Simulation summary

[r2SCAN] P2Se2O9 [Cc], (010) surface, terminated by O (out of SeO2), with SeO (out of SeO2) and PO beneath: surface energy = 0.55 J/m2
[HSE06] zinc blende indium monophosphide [F-43m], N_P–Sn_In complex: binding energy (positive if they attract) (Fermi level at the valence band's top) = -0.13 eV, binding energy (positive if they attract) (Fermi level at mid-gap) = -0.13 eV, binding energy (positive if they attract) (Fermi level at the conduction band's bottom) = -0.07 eV, binding energy (positive if they attract) (between neutral defects) = -0.07 eV
[r2SCAN] FeNi5 [Cmmm], (131) surface, FeNi5-terminated, with FeNi5 beneath: outer atoms move out from slab middle (Ni) = -0.04 Å, outer atoms move out from slab middle (Fe) = -0.01 Å
[DD-RSH-CAM] M'-LuTaO4 [P2/c], W on Ta's site: transition level above valence band (+1/0) = 4.19 eV, transition level below conduction band (+1/0) = 2.76 eV, transition level above valence band (0/-1) = 5.16 eV, transition level below conduction band (0/-1) = 1.80 eV
[HSE06] alpha-quartz SiO2 [P3221], As on Si's site next to interstitial H (remark: As_Si–H_i(+2) is lower with its parts further apart): net spin moment (charge +2) = 0 μB
[r2SCAN+U] SrV2O5 [Pmmn], (001) surface, terminated by 2 O, with Sr beneath, from the bulk band edges: electron affinity = 2.78 eV
[r2SCAN with HSE06 band edges] BaAg2MgV2O8 [P-3], Mg vacancy, in equilibrium with the phases into which the crystal would decompose: formation energy with Fermi level in mid gap = 1.01 eV
[r2SCAN] MgHfZn4 [P6/mmm], (0001) surface, terminated by 2 Zn, with Hf beneath: work function = 4.57 eV
[HSE06] α-aluminum(III) oxide, C_Al–O_i complex (remark: the host may rearrange around C_Al–O_i(+3)): net spin moment (charge +3) = 2 μB
[HSE06] strontium titanium trioxide [P4mm], H_i defect (remark: By its imaginary polar vibration the perfect crystal would distort at 0 K, and these numbers are for the undistorted form): transition level above valence band (+1/0) = 3.36 eV, transition level below conduction band (+1/0) = 0.00 eV
[DD-RSH-CAM] Al4SnSe7 [Pc], V_Se defect, Wyckoff position 2a (0.37, 0.42, 0.69): transition level above valence band (+2/0) = 1.20 eV, transition level below conduction band (+2/0) = 2.45 eV, transition level above valence band (0/-2) = 2.93 eV, transition level below conduction band (0/-2) = 0.72 eV
[r2SCAN] scheelite-type calcium selenate, (112) surface, O-terminated, with O, O and O beneath: surface energy = 0.62 J/m2